- fluorine-doped Ga₂O₃ in the α (R-3c) phase (F on 4.17% of O sites, 2.6×10²¹ F atoms per cm³), periodic array of neutral dopants, at the undoped r2SCAN lattice: r2SCAN (remark: the same calculation in HSE06 missed its lab check) relative SOC correction to m_opt for the undoped host with rigid bands at the same electron concentration n 0.0 %
- polar orthorhombic (Pca21) ZrO₂ with Ho on 18.8% of the cation sites and compensating vacancies on 4.69% of the O sites, stress-free, one quasi-random Zr26Ho6O61 cell: r²SCAN+rVV10 (remark: not checked against measurements; the polar phase is strongly distorted; a more distorted form of the stress-free polar phase is lower) mean optical dielectric constant 4.82
- S diffusion along the (101̄3)[12̄10] symmetric tilt grain boundary in hcp Ru: RPBE (remark: the same calculation in r2SCAN missed its lab check) E(substitutional S) − E(most stable S state there) 0.00 eV, energy of the S–vacancy pair on the Ru lattice sites above the S ground-state configuration there 0.83 eV, relative energy of the S interstitial or interstitialcy, referenced to the most stable S state there 0.05 eV
- 4H-silicon carbide, complex of a vacancy on the C sublattice and a Si-on-C antisite defect, on the hexagonal site of C and the quasi-cubic site of C, net spin 0 μB at charge 0 and 1 μB at charge -1: HSE06 (remark: such energies were too low in their lab check) E_abs for electron photoemission to the conduction band from q = -1 (vertical) 0.92 eV, photon energy of vertical emission on hole capture at charge -1, if radiative 2.22 eV
- amorphous In-Ga-Zn-O (In:Ga:Zn = 3:2:1), O atom (bonded to 1 In, 1 Ga and 1 Zn; 3.24 Å from the defect) at an O vacancy (charge +2; the missing O was bonded to 2 In, 1 Ga and 1 Zn; nearest metals In at 2.5 Å, Zn at 2.5 Å, In at 2.6 Å, Ga at 3.1 Å and Ga at 3.1 Å): LAK on r²SCAN geometries (remark: such values missed their lab check; a learned potential made the glass) oxygen-17 quadrupolar coupling C_Q 2.71 MHz
- near-interfacial As vacancy in the Al₂O₃/GaAs(001) heterostructure (Ga-terminated substrate), 7.6 Å into the GaAs from interface 1, the upper cation-terminated (001) face of GaAs against Al2O3, at a site bonded to 4 Ga: HSE06 (remark: one site in one model; the defect moves or rebonds away from this site) total spin moment in charge state -2 1 μ_B, shortest Ga···Ga separation across the vacancy, charge state -2 2.51 Å, maximum on-site spin moment from Hirshfeld partitioning, on Ga, charge state -2 0.20 μ_B
- amorphous In-Ga oxide (In:Ga = 2:1), In atom (with a share of the trapped electrons; neighbours O at 2.17, 2.23, 2.31 and 2.34 Å; nearest metal Ga at 2.76 Å; 1.94 Å from the defect) at an O vacancy holding one H (charge -1; as H on metal; the missing O was bonded to 1 In and 2 Ga; nearest metals Ga at 1.7 Å, Ga at 1.9 Å, In at 1.9 Å, In at 3.2 Å and In at 3.3 Å): r²SCAN ΔSCF (remark: not checked against measurements; a learned potential made the glass; it may ionize in a larger cell; metals trap two of the electrons, and in HSE06 such forms are almost never as stable as charge +1; without the cell's charged background, about 0.2 eV higher per unit of positive charge) ΔEB(In 3d) with respect to the pristine-film In average -0.21 eV
- CH₃CCH* → CH₂CCH* + H* on Al/Cu-terminated θ-CuAl₂(101): r²SCAN+rVV10//rev-vdW-DF2 (remark: the same calculation in rev-vdW-DF2 missed its lab check) reaction barrier measured from the adsorbed reactant 1.59 eV, transition-state level on the energy profile, with the gas-phase reactant as zero -0.54 eV
- sapphire (alumina), As atom occupying an O lattice site, net spin 0 μB at charge +5 and 1 μB at charge +4: DD-r²SCAN (remark: it has rearranged away from the named sites; an unsure charge correction; such values missed their lab check) vertical PL energy, conduction band electron captured by the defect at q = +5 5.76 eV, E_abs for electron photoemission to the conduction band from q = +4 (vertical) 8.40 eV, photon energy of vertical emission on hole capture at charge +4, if radiative 1.75 eV, vertical photoionization energy for hole emission from charge state +5 4.39 eV
- bixbyite indium oxide, complex of a Ti atom occupying an In lattice site and a C atom occupying an O lattice site, charge +2, spin 1/2, on the In site with 6 O at a mean 2.19 Å, about C1 symmetry, nucleus: In with 5 O at 2.09 to 2.18 Å, 3.5 Å from the atom with the most spin: r²SCAN on HSE06 geometries NQCC of ¹¹⁵In 298 MHz, Voronoi spin population of the atom 0.004 electrons
- amorphous In-Ga-Zn-O (In:Ga:Zn = 5:1:3), Zn atom (bonded to 3 O and 1 H; to 4 O without the defect; 1.78 Å from the defect) at an O vacancy with one H 3.8 Å away (charge -1; as H on metal; the missing O was bonded to 1 Ga and 2 Zn; the metals nearest to the vacant site are In at 1.6 Å, In at 1.8 Å, Zn at 1.9 Å, Zn at 3.5 Å and In at 3.6 Å): LAK on r²SCAN geometries (remark: such values missed their lab check; a learned potential made the glass; it may ionize in a larger cell; metals trap two of the electrons, and in HSE06 such forms are almost never as stable as charge +1) ⁶⁷Zn NQCC (C_Q) -25.5 MHz
- additional molybdenum atom in the amorphous Al₃O₃N matrix, mean over cells' lowest sites: DD-PBE0 on r²SCAN geometries (remark: not checked against measurements; a learned potential made the glass) transition level ε(3+/4+) measured from the VBM 2.26 eV, transition level ε(2+/3+) measured from the VBM 2.38 eV, transition level ε(+/2+) measured from the VBM 3.58 eV, transition level ε(0/+) measured from the VBM 4.13 eV